Relaxed structures from a DFT study of interstitial Co at the intrinsic stacking fault on (111) in Ge (Fd-3m)

They can include metastable forms and reference structures, such as a clean host or a free molecule. Learned potentials proposed many of the starting structures, and made any amorphous part.

A guest at one site (CoGe192, charge +1, net moment 2 μB), relaxed in r2SCAN:
193
Lattice="12.042 -6.9525 0 0 13.9049 0 0 0 26.2616" pbc="T T T"
Co 1.004 1.737 1.208
Ge 6.023 -3.46 2.437
Ge 10.014 -3.449 2.443
Ge 4.008 0.006 2.435
Ge 8.022 0.018 2.435
Ge 12.014 0.022 2.427
Ge 6.036 3.482 2.445
Ge 10.04 3.487 2.437
Ge 4.031 6.971 2.433
Ge 8.01 6.974 2.426
Ge 2.019 10.41 2.443
Ge 2.053 3.557 2.537
Ge 0.009 13.846 2.452
Ge 8.021 -4.623 3.267
Ge 12.024 -4.545 3.336
Ge 6.022 -1.144 3.261
Ge 10.019 -1.138 3.266
Ge 4.041 2.32 3.284
Ge 8.038 2.329 3.269
Ge 6.022 5.797 3.265
Ge 10.001 5.81 3.262
Ge 1.999 5.884 3.27
Ge 0 9.283 3.266
Ge 4.032 9.277 3.269
Ge 2.029 12.719 3.277
Ge 8.029 -4.633 5.724
Ge 6.023 -1.158 5.721
Ge 10.035 -1.16 5.723
Ge 4.033 2.315 5.738
Ge 8.036 2.314 5.725
Ge 2.01 5.798 5.729
Ge 6.028 5.794 5.722
Ge 10.04 5.793 5.725
Ge 0.004 9.268 5.724
Ge 4.022 9.265 5.725
Ge 2.017 12.732 5.734
Ge 0.012 2.291 5.78
Ge 4.026 -2.325 6.546
Ge 8.03 -2.316 6.541
Ge 10.042 1.157 6.544
Ge 0.003 4.636 6.539
Ge 4.021 4.638 6.54
Ge 8.032 4.631 6.539
Ge 2.012 8.116 6.546
Ge 6.028 8.109 6.544
Ge 0.003 11.584 6.542
Ge 2.036 1.142 6.551
Ge 6.035 1.154 6.55
Ge 10.025 8.103 6.553
Ge 4.018 -2.321 9
Ge 8.029 -2.318 8.997
Ge 2.012 1.154 9.005
Ge 6.027 1.156 9.003
Ge 10.038 1.157 8.998
Ge 0.002 4.633 8.997
Ge 4.016 4.635 8.996
Ge 8.031 4.634 8.996
Ge 2.009 8.112 9
Ge 6.024 8.109 8.998
Ge 10.033 8.109 9.006
Ge 0 11.586 8.998
Ge 6.025 -3.479 9.819
Ge 10.036 -3.476 9.817
Ge 0.001 -0.002 9.818
Ge 4.021 -0.003 9.821
Ge 8.033 -0.002 9.82
Ge 2.01 3.475 9.815
Ge 6.024 3.476 9.815
Ge 10.037 3.474 9.817
Ge 8.028 6.949 9.822
Ge 0.003 6.952 9.817
Ge 4.017 6.953 9.817
Ge 2.009 10.429 9.817
Ge 6.024 -3.477 12.292
Ge 10.037 -3.476 12.291
Ge 0.002 -0.001 12.292
Ge 4.017 -0.001 12.293
Ge 8.031 0 12.293
Ge 2.009 3.476 12.29
Ge 6.023 3.477 12.29
Ge 10.037 3.476 12.291
Ge 0.003 6.952 12.291
Ge 4.016 6.953 12.291
Ge 8.029 6.951 12.294
Ge 2.008 10.429 12.291
Ge 10.035 -5.795 13.114
Ge 8.028 -2.318 13.114
Ge 2.008 1.157 13.114
Ge 6.022 1.159 13.113
Ge 10.037 1.158 13.114
Ge 0.001 4.634 13.113
Ge 4.015 4.634 13.112
Ge 8.029 4.633 13.114
Ge 2.008 8.111 13.114
Ge 6.022 8.11 13.116
Ge 0 11.586 13.114
Ge 4.015 11.585 13.114
Ge 10.035 -5.794 15.588
Ge 4.014 -2.318 15.587
Ge 8.027 -2.317 15.587
Ge 2.007 1.158 15.588
Ge 6.021 1.159 15.587
Ge 10.036 1.158 15.588
Ge 0 4.635 15.586
Ge 4.014 4.635 15.586
Ge 8.029 4.635 15.587
Ge 2.007 8.111 15.588
Ge 6.021 8.111 15.589
Ge 0 11.587 15.588
Ge 6.021 -3.476 16.405
Ge 10.035 -3.475 16.404
Ge 0.001 0 16.407
Ge 4.015 0 16.406
Ge 8.028 0.001 16.405
Ge 2.008 3.477 16.405
Ge 6.023 3.478 16.404
Ge 10.036 3.476 16.407
Ge 0.001 6.952 16.406
Ge 4.015 6.953 16.407
Ge 8.029 6.952 16.408
Ge 2.007 10.43 16.407
Ge 10.029 -3.474 18.857
Ge 4.014 -0.002 18.861
Ge 8.025 0.001 18.86
Ge 12.041 -0.002 18.861
Ge 2.006 3.477 18.86
Ge 6.022 3.478 18.857
Ge 10.033 3.475 18.861
Ge 4.013 6.953 18.861
Ge 8.026 6.951 18.863
Ge 12.04 6.952 18.863
Ge 2.005 10.428 18.862
Ge 6.017 10.429 18.859
Ge 12.037 -4.632 19.669
Ge 2.006 -1.158 19.677
Ge 6.021 -1.16 19.678
Ge 10.032 -1.157 19.674
Ge 4.017 2.319 19.667
Ge 8.026 2.318 19.676
Ge 12.041 2.316 19.674
Ge 2.008 5.794 19.677
Ge 6.019 5.793 19.679
Ge 10.034 5.792 19.678
Ge 4.012 9.27 19.676
Ge 8.023 9.271 19.671
Ge 12.015 -4.62 22.126
Ge 6.021 -1.161 22.136
Ge 10.025 -1.152 22.131
Ge 4.026 2.325 22.123
Ge 8.023 2.319 22.133
Ge 12.038 2.312 22.131
Ge 2.005 5.796 22.135
Ge 6.018 5.797 22.138
Ge 10.03 5.79 22.137
Ge 4.008 9.271 22.133
Ge 8.016 9.274 22.127
Ge 2.006 12.745 22.138
Ge 12.034 -2.304 22.943
Ge 1.997 1.184 22.898
Ge 12.04 4.63 22.949
Ge 10.018 8.112 22.939
Ge 4.015 -2.318 22.955
Ge 8.027 -2.319 22.957
Ge 6.021 1.156 22.953
Ge 10.028 1.163 22.952
Ge 4.011 4.635 22.953
Ge 8.023 4.634 22.955
Ge 2.005 8.113 22.954
Ge 6.015 8.114 22.952
Ge 2.027 1.068 25.341
Ge 8.028 -2.333 25.416
Ge 12.022 -2.292 25.4
Ge 6.03 1.146 25.41
Ge 10.019 1.15 25.408
Ge 4.049 4.618 25.415
Ge 8.029 4.631 25.412
Ge 2.009 8.097 25.411
Ge 6.013 8.099 25.408
Ge 10.009 8.107 25.393
Ge 0.009 11.496 25.407
Ge 4.031 11.566 25.411
Ge 11.997 6.871 26.14
Ge 10.043 -3.484 26.242
Ge 4.036 -0.028 26.234
Ge 8.028 -0.017 26.24
Ge 12.032 0.017 26.233
Ge 2 3.534 26.225
Ge 10.02 3.457 26.243
Ge 4.01 6.94 26.24
Ge 8.015 6.946 26.232
Ge 2.037 10.406 26.25
Ge 6.029 10.409 26.242
Ge 6.04 3.454 26.251

A guest at one site (CoGe192, charge +1, net moment 2 μB), relaxed in r2SCAN:
193
Lattice="12.042 -6.9525 0 0 13.9049 0 0 0 26.2616" pbc="T T T"
Ge 12.04 -6.953 2.43
Ge 6.02 -3.475 2.431
Ge 10.031 -3.473 2.428
Ge 4.016 0 2.429
Ge 8.028 0.001 2.431
Ge 2.007 3.48 2.428
Ge 6.025 3.479 2.427
Ge 10.035 3.477 2.431
Ge -0.001 6.951 2.429
Ge 4.014 6.951 2.429
Ge 8.027 6.954 2.431
Ge 2.007 10.422 2.425
Ge 8.027 -4.633 3.247
Ge 12.04 -4.631 3.237
Ge 6.022 -1.157 3.247
Ge 10.035 -1.158 3.248
Ge 4.017 2.321 3.236
Ge 8.029 2.319 3.247
Ge 2.007 5.797 3.247
Ge 6.021 5.795 3.248
Ge 10.034 5.795 3.247
Ge -0.001 9.268 3.244
Ge 4.015 9.268 3.244
Ge 2.007 12.741 3.234
Ge 8.023 -4.632 5.704
Ge 12.024 -4.622 5.694
Ge 6.024 -1.158 5.705
Ge 10.032 -1.158 5.706
Ge 4.031 2.331 5.693
Ge 8.032 2.32 5.704
Ge 12.04 2.31 5.7
Ge 2.007 5.8 5.705
Ge 6.023 5.794 5.706
Ge 10.032 5.794 5.705
Ge 4.016 9.262 5.7
Ge 2.007 12.708 5.689
Ge 2.007 1.142 6.423
Ge 10.03 -5.792 6.519
Ge 8.029 -2.317 6.526
Ge 6.026 1.161 6.52
Ge 10.034 1.158 6.526
Ge 0.002 4.644 6.525
Ge 4.012 4.644 6.526
Ge 8.028 4.636 6.526
Ge 12.034 4.624 6.515
Ge 2.007 8.115 6.526
Ge 6.022 8.11 6.526
Ge 4.023 11.577 6.515
Ge 2.005 1.239 8.852
Ge 10.012 -5.756 8.975
Ge 8.019 -2.307 8.981
Ge 12.03 -2.292 8.981
Ge 6.042 1.196 8.975
Ge 10.031 1.164 8.981
Ge 8.036 4.645 8.981
Ge 12.039 4.612 8.968
Ge 4.024 4.66 8.981
Ge 2.006 8.117 8.982
Ge 6.024 8.116 8.981
Ge 4.016 11.564 8.968
Ge 6.025 -3.478 9.812
Ge 10.032 -3.449 9.813
Ge 4.087 -0.035 9.794
Ge 8.028 0.007 9.812
Ge 12.039 0.018 9.812
Ge 2.006 3.516 9.798
Ge 6.023 3.503 9.813
Ge 10.03 3.475 9.811
Ge 11.968 6.918 9.791
Ge 4.016 6.971 9.812
Ge 8.027 6.959 9.812
Ge 2.007 10.432 9.812
Co 2.007 0.52 11.055
Ge 6.026 -3.479 12.286
Ge 10.033 -3.449 12.284
Ge 4.089 -0.037 12.303
Ge 8.029 0.006 12.285
Ge 12.04 0.019 12.286
Ge 2.007 3.516 12.298
Ge 6.023 3.503 12.284
Ge 10.03 3.474 12.286
Ge 11.967 6.915 12.301
Ge 4.016 6.971 12.286
Ge 8.027 6.958 12.285
Ge 2.007 10.433 12.286
Ge 10.014 -5.758 13.126
Ge 8.019 -2.308 13.121
Ge 12.032 -2.292 13.12
Ge 6.041 1.195 13.126
Ge 10.031 1.163 13.12
Ge 8.035 4.645 13.121
Ge 12.038 4.612 13.134
Ge 4.023 4.66 13.12
Ge 2.006 8.119 13.119
Ge 6.024 8.116 13.12
Ge 4.017 11.564 13.135
Ge 2.007 1.242 13.254
Ge 10.029 -5.786 15.6
Ge 8.026 -2.316 15.595
Ge 12.038 -2.313 15.595
Ge 6.027 1.167 15.6
Ge 10.035 1.158 15.594
Ge 4.018 4.639 15.595
Ge 8.03 4.637 15.595
Ge 12.04 4.621 15.605
Ge 2.007 8.112 15.594
Ge 6.022 8.111 15.594
Ge 4.016 11.573 15.606
Ge 2.007 1.148 15.7
Ge 6.027 -3.481 16.424
Ge 10.034 -3.47 16.421
Ge 4.041 -0.018 16.432
Ge 8.032 0 16.419
Ge 2.008 3.497 16.43
Ge 6.024 3.482 16.422
Ge 10.031 3.472 16.424
Ge 12.016 6.934 16.432
Ge 0.002 6.956 16.418
Ge 4.014 6.956 16.418
Ge 8.026 6.952 16.419
Ge 2.008 10.424 16.428
Ge 6.022 -3.478 18.878
Ge 10.034 -3.474 18.876
Ge 4.018 -0.003 18.887
Ge 8.028 0.001 18.875
Ge 2.007 3.481 18.884
Ge 6.022 3.479 18.877
Ge 10.033 3.475 18.878
Ge 12.037 6.95 18.887
Ge -0.001 6.953 18.874
Ge 4.014 6.954 18.874
Ge 8.027 6.953 18.875
Ge 2.007 10.426 18.881
Ge 8.03 -4.635 19.693
Ge 12.04 -4.633 19.691
Ge 6.027 -1.161 19.696
Ge 10.036 -1.156 19.691
Ge 4.016 2.319 19.692
Ge 8.027 2.318 19.693
Ge 12.041 2.317 19.693
Ge 2.007 5.799 19.693
Ge 6.021 5.796 19.691
Ge 10.03 5.791 19.696
Ge 4.016 9.27 19.693
Ge 2.007 12.744 19.693
Ge 8.028 -4.635 22.15
Ge 10.035 -1.158 22.148
Ge -0.001 2.318 22.149
Ge 4.014 2.318 22.149
Ge 8.027 2.317 22.149
Ge 2.007 5.795 22.149
Ge 6.021 5.795 22.148
Ge -0.001 9.269 22.15
Ge 4.014 9.269 22.15
Ge 2.007 -1.158 22.15
Ge 6.022 -1.159 22.151
Ge 10.033 5.793 22.152
Ge 10.035 -5.793 22.965
Ge 4.015 -2.317 22.964
Ge 8.03 -2.317 22.964
Ge 2.007 1.16 22.964
Ge 6.021 1.159 22.965
Ge 10.035 1.16 22.965
Ge 0 4.636 22.963
Ge 4.015 4.636 22.963
Ge 8.027 4.635 22.964
Ge 2.007 8.112 22.964
Ge 6.022 8.112 22.965
Ge 0 11.587 22.964
Ge 10.034 -5.794 25.421
Ge 4.014 -2.318 25.42
Ge 8.027 -2.317 25.42
Ge 2.007 1.159 25.421
Ge 6.021 1.159 25.421
Ge 10.034 1.159 25.421
Ge -0.001 4.635 25.419
Ge 4.014 4.635 25.419
Ge 8.028 4.636 25.42
Ge 2.007 8.11 25.419
Ge 6.021 8.112 25.421
Ge 0 11.587 25.42
Ge 6.021 -3.475 26.236
Ge 10.035 -3.475 26.234
Ge 0 0.001 26.235
Ge 4.014 0.001 26.234
Ge 8.029 0.001 26.236
Ge 2.007 3.478 26.234
Ge 6.022 3.477 26.233
Ge 10.035 3.477 26.236
Ge 0 6.952 26.234
Ge 4.015 6.952 26.234
Ge 8.028 6.953 26.236
Ge 2.007 10.427 26.232

A guest at one site (CoGe192, charge +1, net moment 2 μB), relaxed in r2SCAN:
193
Lattice="12.042 -6.9525 0 0 13.9049 0 0 0 26.2616" pbc="T T T"
Ge 6.023 -3.474 2.434
Ge 10.037 -3.474 2.433
Ge 0.003 0.001 2.433
Ge 4.018 0.001 2.438
Ge 8.03 0.002 2.434
Ge 2.011 3.479 2.433
Ge 6.025 3.478 2.434
Ge 10.038 3.477 2.434
Ge 0.003 6.956 2.438
Ge 4.018 6.955 2.434
Ge 8.03 6.953 2.438
Ge 2.01 10.429 2.434
Ge 8.03 -4.632 3.249
Ge 2.01 -1.158 3.249
Ge 10.037 -1.156 3.249
Ge 0.003 2.319 3.244
Ge 4.019 2.321 3.248
Ge 8.031 2.32 3.25
Ge 2.012 5.796 3.248
Ge 10.039 5.794 3.249
Ge 4.018 9.272 3.25
Ge 6.027 -1.158 3.254
Ge 6.022 5.794 3.254
Ge 0.003 9.275 3.254
Ge 8.028 -4.633 5.705
Ge 2.011 -1.16 5.705
Ge 6.027 -1.159 5.714
Ge 10.036 -1.154 5.705
Ge 0.003 2.319 5.7
Ge 4.02 2.32 5.705
Ge 8.031 2.319 5.707
Ge 2.012 5.798 5.705
Ge 6.021 5.794 5.714
Ge 10.037 5.792 5.705
Ge 0.003 9.275 5.714
Ge 4.017 9.272 5.707
Ge 10.037 -5.793 6.508
Ge 4.019 -2.317 6.524
Ge 8.037 -2.319 6.532
Ge 2.012 1.16 6.508
Ge 6.026 1.161 6.524
Ge 10.038 1.162 6.524
Ge 0.004 4.639 6.508
Ge 4.012 4.634 6.532
Ge 8.031 4.636 6.524
Ge 2.011 8.115 6.524
Ge 6.023 8.113 6.524
Ge 0.004 11.596 6.532
Ge 4.017 -2.318 8.979
Ge 8.027 -2.314 8.993
Ge 2.019 1.155 8.961
Ge 6.025 1.16 8.979
Ge 10.036 1.161 8.979
Ge 0.002 4.647 8.962
Ge 4.019 4.638 8.993
Ge 8.029 4.635 8.979
Ge 2.01 8.114 8.979
Ge 6.022 8.113 8.979
Ge 10.028 8.107 8.962
Ge 0.002 11.585 8.993
Ge 6.022 -3.477 9.809
Ge 10.054 -3.484 9.798
Ge 0.003 0.021 9.798
Ge 4.02 0 9.798
Ge 8.032 0.005 9.809
Ge 1.993 3.468 9.798
Ge 6.026 3.475 9.809
Ge 10.034 3.477 9.809
Ge 0.003 6.958 9.798
Ge 4.015 6.957 9.809
Ge 8.028 6.952 9.798
Ge 2.013 10.43 9.809
Co 0.001 2.317 11.708
Ge 9.982 -3.441 12.321
Ge 4.026 -0.002 12.268
Ge 8.03 0.019 12.281
Ge 2.065 3.51 12.321
Ge 6.041 3.472 12.281
Ge 10.024 3.467 12.281
Ge 0.004 6.963 12.268
Ge 4.02 6.972 12.281
Ge 8.025 6.951 12.268
Ge 2.025 10.42 12.281
Ge 6.008 10.424 12.281
Ge 0.004 13.841 12.321
Ge 4.013 -2.311 13.123
Ge 7.972 -2.283 13.139
Ge 6.019 1.162 13.123
Ge 10.04 1.154 13.123
Ge 8.034 4.641 13.123
Ge 4.073 4.669 13.138
Ge 2.008 8.108 13.123
Ge 6.029 8.114 13.123
Ge 0.002 11.522 13.139
Ge 2.035 1.146 13.151
Ge 0.003 4.665 13.151
Ge 10.014 8.099 13.151
Ge 10.041 -5.79 15.619
Ge 4.016 -2.315 15.597
Ge 8.03 -2.315 15.613
Ge 2.008 1.162 15.619
Ge 6.023 1.161 15.597
Ge 10.038 1.159 15.597
Ge 0.003 4.634 15.619
Ge 4.018 4.637 15.613
Ge 8.032 4.638 15.597
Ge 2.01 8.112 15.597
Ge 6.025 8.114 15.597
Ge 0.003 11.588 15.613
Ge 6.021 -3.476 16.422
Ge 10.038 -3.474 16.431
Ge 0.004 0.002 16.431
Ge 4.021 0 16.423
Ge 8.031 0.007 16.422
Ge 2.012 3.479 16.431
Ge 6.029 3.477 16.422
Ge 10.035 3.476 16.422
Ge 0.004 6.958 16.423
Ge 4.018 6.959 16.422
Ge 8.029 6.953 16.422
Ge 2.014 10.428 16.422
Ge 6.023 -3.475 18.879
Ge 10.036 -3.473 18.886
Ge 0.003 -0.001 18.886
Ge 4.017 0.002 18.879
Ge 8.03 0.002 18.878
Ge 2.012 3.479 18.886
Ge 6.025 3.478 18.878
Ge 10.037 3.477 18.879
Ge 0.003 6.954 18.879
Ge 4.017 6.955 18.878
Ge 8.031 6.954 18.879
Ge 2.01 10.429 18.878
Ge 8.029 -4.634 19.696
Ge 2.012 -1.158 19.696
Ge 6.024 -1.157 19.694
Ge 10.038 -1.155 19.696
Ge 0.003 2.319 19.696
Ge 4.02 2.319 19.696
Ge 8.031 2.319 19.695
Ge 2.011 5.798 19.696
Ge 6.025 5.796 19.693
Ge 10.037 5.794 19.696
Ge 0.003 9.272 19.694
Ge 4.017 9.272 19.695
Ge 8.03 -4.634 22.153
Ge 2.01 -1.158 22.153
Ge 6.024 -1.157 22.151
Ge 10.038 -1.156 22.153
Ge 0.003 2.319 22.154
Ge 4.018 2.319 22.153
Ge 8.031 2.319 22.153
Ge 2.01 5.796 22.153
Ge 6.024 5.796 22.151
Ge 10.037 5.795 22.153
Ge 0.003 9.271 22.151
Ge 4.017 9.272 22.153
Ge 10.038 -5.792 22.968
Ge 4.018 -2.316 22.968
Ge 8.031 -2.315 22.967
Ge 2.011 1.16 22.968
Ge 6.025 1.16 22.968
Ge 10.039 1.161 22.968
Ge 0.003 4.638 22.968
Ge 4.018 4.637 22.967
Ge 8.031 4.637 22.968
Ge 2.01 8.114 22.968
Ge 6.024 8.113 22.968
Ge 0.003 11.589 22.967
Ge 10.037 -5.792 25.425
Ge 4.017 -2.316 25.425
Ge 8.03 -2.315 25.423
Ge 2.011 1.16 25.425
Ge 6.024 1.16 25.425
Ge 10.038 1.16 25.425
Ge 0.003 4.638 25.425
Ge 4.017 4.637 25.423
Ge 8.031 4.637 25.425
Ge 2.01 8.113 25.425
Ge 6.024 8.113 25.425
Ge 0.003 11.588 25.423
Ge 6.024 -3.474 26.239
Ge 10.038 -3.474 26.238
Ge 0.003 0.001 26.238
Ge 4.018 0.001 26.242
Ge 8.031 0.002 26.239
Ge 2.011 3.479 26.238
Ge 6.025 3.479 26.239
Ge 10.039 3.478 26.239
Ge 0.003 6.955 26.242
Ge 4.018 6.955 26.239
Ge 8.031 6.954 26.242
Ge 2.01 10.43 26.239

A guest at one site (CoGe192, charge +1, net moment 2 μB), relaxed in r2SCAN:
193
Lattice="12.042 -6.9525 0 0 13.9049 0 0 0 26.2616" pbc="T T T"
Ge 10.041 -3.481 2.438
Ge 0.007 -0.004 2.434
Ge 4.02 -0.006 2.435
Ge 8.036 -0.005 2.436
Ge 2.013 3.472 2.435
Ge 6.028 3.472 2.435
Ge 10.043 3.473 2.435
Ge 0.007 6.948 2.438
Ge 4.02 6.947 2.434
Ge 8.036 6.949 2.435
Ge 2.013 10.423 2.435
Ge 6.027 10.422 2.435
Ge 6.028 -1.165 3.247
Ge 4.021 2.314 3.248
Ge 8.037 2.314 3.247
Ge 6.029 5.79 3.248
Ge 10.044 5.791 3.249
Ge 4.021 9.264 3.249
Ge 2.014 12.741 3.248
Ge 8.035 -4.64 3.254
Ge 10.043 -1.163 3.253
Ge 0.007 2.313 3.251
Ge 2.014 5.79 3.251
Ge 0.007 9.266 3.254
Ge 8.034 -4.64 5.713
Ge 6.028 -1.167 5.703
Ge 10.041 -1.163 5.71
Ge 0.005 2.313 5.708
Ge 4.02 2.313 5.706
Ge 8.038 2.314 5.703
Ge 2.013 5.79 5.709
Ge 6.031 5.791 5.704
Ge 10.045 5.791 5.706
Ge 0.006 9.266 5.713
Ge 4.02 9.262 5.706
Ge 2.013 12.737 5.704
Ge 10.043 -5.798 6.527
Ge 8.035 -2.321 6.525
Ge 2.013 1.151 6.516
Ge 6.031 1.153 6.509
Ge 10.041 1.155 6.525
Ge 0.007 4.631 6.525
Ge 4.024 4.634 6.516
Ge 8.039 4.633 6.516
Ge 2.015 8.107 6.527
Ge 6.027 8.106 6.527
Ge 0.007 11.585 6.527
Ge 4.022 11.579 6.516
Ge 10.041 -5.797 8.984
Ge 8.033 -2.321 8.981
Ge 2.018 1.139 8.97
Ge 6.037 1.149 8.959
Ge 10.039 1.154 8.98
Ge 0.001 4.633 8.982
Ge 4.035 4.633 8.97
Ge 8.044 4.633 8.969
Ge 2.011 8.106 8.984
Ge 6.027 8.106 8.984
Ge 0.006 11.582 8.985
Ge 4.022 11.571 8.969
Ge 6.028 -3.481 9.803
Ge 10.038 -3.48 9.804
Ge 0.008 -0.002 9.807
Ge 4.034 -0.013 9.77
Ge 8.034 -0.004 9.804
Ge 2.027 3.464 9.755
Ge 6.042 3.465 9.771
Ge 10.042 3.471 9.803
Ge 4.019 6.946 9.807
Ge 8.034 6.947 9.801
Ge 0.004 6.951 9.804
Ge 2.014 10.425 9.801
Ge 4.028 -0.019 12.239
Ge 1.944 3.51 12.224
Ge 6.043 3.474 12.241
Ge 6.015 -3.471 12.277
Ge 10.014 -3.465 12.277
Ge 8.022 0.004 12.28
Ge 12.023 0.012 12.277
Ge 10.027 3.478 12.277
Ge 11.998 6.937 12.29
Ge 4.005 6.997 12.29
Ge 8.024 6.951 12.275
Ge 2.006 10.433 12.275
Ge 2 1.127 13.034
Ge 4.035 4.654 13.036
Ge 10.012 -5.777 13.115
Ge 8.011 -2.311 13.113
Ge 12.005 -2.298 13.113
Ge 6.007 1.166 13.107
Ge 10.02 1.167 13.113
Ge 8.028 4.64 13.113
Ge 12.036 4.621 13.115
Ge 1.981 8.121 13.115
Ge 6.029 8.12 13.115
Ge 4.009 11.584 13.113
Co 3.273 2.742 14.346
Ge 10.013 -5.777 15.585
Ge 8.016 -2.311 15.587
Ge 12.01 -2.299 15.588
Ge 6.011 1.165 15.592
Ge 10.023 1.167 15.587
Ge 8.031 4.64 15.588
Ge 12.038 4.622 15.586
Ge 1.982 8.122 15.585
Ge 6.03 8.122 15.586
Ge 4.011 11.583 15.587
Ge 2.003 1.129 15.669
Ge 4.038 4.655 15.67
Ge 6.019 -3.47 16.42
Ge 10.018 -3.466 16.42
Ge 8.025 0.003 16.417
Ge 12.025 0.011 16.42
Ge 10.03 3.477 16.42
Ge 11.998 6.939 16.408
Ge 4.006 7 16.408
Ge 8.023 6.952 16.422
Ge 2.006 10.434 16.421
Ge 4.031 -0.019 16.454
Ge 1.952 3.511 16.472
Ge 6.047 3.473 16.454
Ge 10.036 -3.476 18.875
Ge 0.008 -0.002 18.871
Ge 4.03 -0.016 18.904
Ge 8.031 -0.003 18.875
Ge 2.023 3.465 18.923
Ge 6.042 3.469 18.904
Ge 10.041 3.473 18.876
Ge 0 6.95 18.875
Ge 4.019 6.944 18.871
Ge 8.034 6.95 18.876
Ge 2.011 10.424 18.876
Ge 6.026 10.424 18.875
Ge 8.033 -4.638 19.693
Ge 12.04 -4.64 19.696
Ge 6.038 -1.17 19.707
Ge 10.038 -1.161 19.694
Ge 4.038 2.304 19.707
Ge 8.046 2.308 19.707
Ge 2.01 5.797 19.695
Ge 6.029 5.793 19.696
Ge 10.041 5.79 19.69
Ge 0.006 9.267 19.693
Ge 4.02 9.266 19.69
Ge 2.012 12.739 19.696
Ge 10.042 5.791 22.149
Ge 4.019 9.263 22.149
Ge 8.033 -4.639 22.151
Ge 6.031 -1.166 22.161
Ge 10.039 -1.162 22.152
Ge 0.003 2.313 22.155
Ge 4.021 2.312 22.163
Ge 8.038 2.311 22.161
Ge 2.012 5.792 22.154
Ge 6.026 5.792 22.153
Ge 0.005 9.266 22.151
Ge 2.01 12.741 22.153
Ge 8.037 -2.324 22.973
Ge 2.012 1.154 22.969
Ge 6.031 1.153 22.974
Ge 10.045 1.154 22.973
Ge 0.005 4.632 22.967
Ge 4.02 4.633 22.969
Ge 8.035 4.632 22.967
Ge 2.013 8.109 22.969
Ge 6.027 8.109 22.968
Ge 10.039 8.107 22.969
Ge 0.005 11.583 22.968
Ge 4.02 11.582 22.966
Ge 10.041 -5.798 25.425
Ge 8.036 -2.323 25.429
Ge 2.013 1.154 25.426
Ge 6.028 1.154 25.429
Ge 10.043 1.154 25.428
Ge 0.006 4.631 25.425
Ge 4.02 4.631 25.426
Ge 8.035 4.632 25.424
Ge 2.013 8.107 25.425
Ge 6.027 8.107 25.425
Ge 0.006 11.583 25.425
Ge 4.02 11.581 25.424
Ge 6.028 -3.481 26.24
Ge 10.043 -3.481 26.243
Ge 0.006 -0.004 26.24
Ge 4.021 -0.005 26.24
Ge 8.037 -0.005 26.242
Ge 2.013 3.472 26.24
Ge 6.029 3.473 26.239
Ge 10.043 3.472 26.24
Ge 0.008 6.948 26.243
Ge 4.021 6.949 26.24
Ge 8.035 6.949 26.241
Ge 2.013 10.424 26.24
